First-principles data

We ran r²SCAN on Mn replacing Ni at the coincidence interface between NiAl(110) and Ru(0001) (most stable site, one solute atom per 0.93 nm², matched at 8:15 surface cells, rotated by 30°, Ru strained by -0.2% and -2.2%) (remark: an idealized interface, with no sites tried inside the Ru) and found that its shortest Mn-Ru distance from the solute is 2.39 Å, its shortest Mn-Ni distance from the solute is 2.44 Å, its shortest Mn-Al distance from the solute is 2.53 Å, its Bader charge of the Mn solute is 0.10 e, its Hirshfeld magnetic moment of the Mn solute is 3.38 μB and its Voronoi volume of the Mn solute is 13.4 Å³.